[optB88-vdW on rev-vdW-DF2 geometries] bare Rh(111) substrate, ordered monolayer of the amine C8H19N (R-NH2 → RNH2*, R = octyl) (remark: this kind of calculation missed its lab check): packing density with the lowest energy per molecule among 4.02, 4.6 and 5.36 = 4.02 molecules/nm²
[PBEsol] Cl at the asymmetric 104° grain boundary (2 -3 5)/(-1 0 -1) in MnP-type NiSi, lowest-energy configuration from the search, coverage 3.16 nm⁻² (remark: not checked against measurements; the solute changed the boundary's structure; counted from an added atom in the bulk, though it's lower there on a host's site; a lower structure may exist): segregation energy from an interstitial site in bulk NiSi (negative if bound) (mean per solute atom) = -4.33 eV
[rev-vdW-DF2] atomic H adsorbed on Si-terminated NiSi2(111) precovered with 15.6 Si per nm², 1.15 nm² cell (remark: this method missed its lab check on clean surfaces): E_form (ref. H2(g)) = -0.15 eV, change in adsorption energy relative to the clean surface (positive = weaker binding) = 0.14 eV
[HSE06 ΔSCF on r²SCAN geometries] amorphous 3:2:1 indium-gallium-zinc oxide, O atom (neighbours Ga at 1.85 Å (which has 4 O), Zn at 1.94 Å (4 O), In at 2.24 Å (5 O); 2.51 Å from the defect) at an O vacancy with one H 2.8 Å away (charge -1; as H on metal; the missing O was bonded to 4 In; the metals nearest to the vacant site are In at 1.7 Å, In at 2.0 Å, In at 2.2 Å, In at 2.4 Å and Ga at 3.4 Å) (remark: not checked against measurements; a learned potential made the glass; it may ionize in a larger cell; metals trap two of the electrons, and in HSE06 such forms are almost never as stable as charge +1; without the cell's charged background, about 0.2 eV higher per unit of positive charge): O 1s binding energy relative to the average for oxygen in the defect-free film = -0.51 eV
[r2SCAN] 4H-SiC, N at the C position adjacent to Be at the Si position, energetically preferred configuration in each charge state (remark: not checked against measurements): P_min (q = 0), lowest principal value of the elastic dipole tensor Pij (P > 0 for expansion) = -10.0 eV, intermediate eigenvalue of the elastic dipole tensor in charge state 0 (positive for lattice expansion) = -3.9 eV, highest principal component of the elastic dipole tensor, P_max (charge state 0, positive for expansion of the host) = -2.6 eV
[r²SCAN with a full core hole] amorphous 1:3:2 indium-gallium-zinc oxide, O atom (of a hydroxyl; neighbours Zn at 2.01 Å (which has 4 O), In at 2.21 Å (5 O), Zn at 2.23 Å (4 O); H at 0.971 Å; 0.97 Å from the defect) at interstitial H (charge +1; as a hydroxyl; nearest metals Zn at 2.4 Å, In at 2.5 Å, Zn at 2.6 Å, Ga at 2.8 Å and Zn at 3.5 Å) (remark: such values missed their lab check; a learned potential made the glass): O K-edge XAS onset shift vs. the same atom in the defect-free structure = 2.26 eV, shift in the center of gravity of the O K-edge absorption relative to the same atom without the defect = 0.76 eV
[HSE06 on r²SCAN+rVV10 geometries] an SnS-type monolayer of PbGeS2 (Ge and S above, Pb and S below), relaxed from a polar start (remark: not checked against measurements; another form is lower than the polar one): 2D polarization (in-plane) = 331 pC/m, ΔV (vacuum above minus vacuum below) = -1.386 V, effective charge from the dipole moment per metal atom divided by its polar displacement = 4.1 e
[LDA] antipolar o-ZrO2 (Pbca) with 9.38% of cation sites occupied by Y and 9.38% by V, 0 GPa, Zr26Y3V3O64 quasirandom supercell, single configuration (remark: not checked against measurements): shortest lattice parameter of the pseudocubic cell = 4.971 Å, second-longest pseudocubic lattice parameter = 5.025 Å, longest pseudocubic lattice constant = 5.195 Å
[G0W0@ωB97X-D3(BJ)//ωB97X-D3(BJ)] gaseous BF3(NHMe2), name: (dimethylamine)trifluoroboron: negative of the energy of occupied level 7 relative to vacuum, counted from the highest, degenerate levels grouped = 15.4 eV, negative of the energy of occupied level 8 relative to vacuum, counted from the highest, degenerate levels grouped = 15.6 eV, negative of the energy of occupied level 9 relative to vacuum, counted from the highest, degenerate levels grouped = 16.7 eV, negative of the energy of occupied level 10 relative to vacuum, counted from the highest, degenerate levels grouped = 17.3 eV, negative of the energy of occupied level 11 relative to vacuum, counted from the highest, degenerate levels grouped = 17.5 eV, negative of the energy of occupied level 12 relative to vacuum, counted from the highest, degenerate levels grouped = 18.1 eV
[G0W0@ωB97X-D3(BJ)//ωB97X-D3(BJ)] gaseous Ru(acac)(cod), name: (acetylacetonato)(1,5-cyclooctadiene)ruthenium (remark: not checked against measurements): negative of the energy of occupied level 1 relative to vacuum, counted from the highest, degenerate levels grouped = 6.9 eV, negative of the energy of occupied level 2 relative to vacuum, counted from the highest, degenerate levels grouped = 7.4 eV, negative of the energy of occupied level 3 relative to vacuum, counted from the highest, degenerate levels grouped = 7.8 eV, negative of the energy of occupied level 4 relative to vacuum, counted from the highest, degenerate levels grouped = 7.9 eV, negative of the energy of occupied level 5 relative to vacuum, counted from the highest, degenerate levels grouped = 8.0 eV, negative of the energy of occupied level 6 relative to vacuum, counted from the highest, degenerate levels grouped = 8.1 eV
[r2SCAN] Ga-Zn-O in the amorphous phase (Ga:Zn at. ratio 1:5), Ga atom (bonded to 5 O; to 4 O without the defect; 3.83 Å from the defect) at an O vacancy with one H 2.5 Å away (charge -1; as H on metal; the missing O was bonded to 1 Ga and 3 Zn; the metals nearest to the vacant site are Ga at 1.6 Å, Zn at 1.6 Å, Zn at 1.7 Å, Zn at 2.5 Å and Ga at 3.2 Å) (remark: not checked against measurements; a learned potential made the glass; metals trap two of the electrons, and in HSE06 such forms are almost never as stable as charge +1; without the cell's charged background, about 0.2 eV higher per unit of positive charge; with the core hole its sign may differ): initial-state ΔBE(Ga 1s) vs. the Ga mean in the defect-free film = 0.15 eV, initial-state Ga 1s core-level binding energy shift relative to the same atom in the defect-free structure = 0.05 eV
[ωB97M-V//r²SCAN+rVV10] F-terminated Si(100)-(2×1), one F per dimer atom, etch step (*Si)2(*SiF)GeF + HF(g) → (*Si)2GeF2 + *SiHF (HF breaking the Ge-Si dimer bond; Ge in place of the reacting Si atom), surface area of 1.18 nm² per cell (remark: not checked against measurements): energy of adsorption before the reaction step (negative if bound) = -0.56 eV
[ωB97X-D3(BJ)] transition state of the gas-phase ligand exchange Mo(CH2CHCH2)4 + SiH3N(CH3)2 → Mo(CH2CHCH2)3(N(CH3)2) + SiH3CH2CHCH2, via the spin-singlet route: magnitude of ν_imag = 192 1/cm, Hirshfeld charge of the first reactant fragment = 0.11 e
[r2SCAN] amorphous 1:2:1 indium-gallium-zinc oxide, O atom (bonded to 2 In, 1 Ga and 1 Zn; to 2 In and 1 Ga without the defect; 3.93 Å from the defect) at an O vacancy with two H 2.2 and 4.7 Å away (charge +2; as one H on metal and a hydroxyl; the missing O was bonded to 2 In, 1 Ga and 1 Zn; the metals nearest to the vacant site are Zn at 2.0 Å, Ga at 2.1 Å, In at 2.5 Å, In at 2.9 Å and Ga at 3.2 Å) (remark: not checked against measurements; a learned potential made the glass; without the cell's charged background, about 0.2 eV higher per unit of positive charge; with the core hole its sign may differ): initial-state ΔBE(O 1s) vs. the O mean in the defect-free film = -0.26 eV, initial-state O 1s core-level binding energy shift relative to the same atom in the defect-free structure = 0.02 eV
[HISS] InGaZnO4 (P2/m), In-site vacancy adjacent to Mg at the Zn position, cation-ordered structure, In site coordinated by 6 O, average distance 2.19 Å, total magnetic moment 2 μB for q = -1 and 1 μB for q = -2 (remark: the same atoms are lower as another defect; such values missed their lab check): vertical emission energy for radiative electron capture at charge state -1 = 0.82 eV, vertical absorption energy for exciting an electron from the defect at charge -2 to the conduction band = 3.46 eV, vertical optical emission energy, defect to valence band, charge -2 before capture = 0.58 eV, vertical excitation energy from the VBM to the defect level, initial charge state -1 = 3.23 eV
[HISS] regular Si-Si bond near the SiO2/Si0.5Ge0.5(001) interface with Si0.5Ge0.5 strained to Si, 1.6 Å into the Si0.5Ge0.5 from interface 1, total charge 0, reaction: Si-Si + NH3 → Si-NH2 + H-Si (remark: one path at one site in one model; the bonds that change differ from those named; an end point may not be fully relaxed; the start differs between HSE06 and r2SCAN; not checked against measurements): forward reaction barrier = 2.79 eV, energy difference between final and initial states, E_f − Ei = 0.89 eV